Computed values

r²SCAN+rVV10 gives a freestanding sheet of NiCo3O8 (R-3m) (2 layers thick) a mean NN distance of 1.850 Å, a thickness between the outermost atoms of 6.245 Å and an average layer-to-layer distance of 4.369 Å.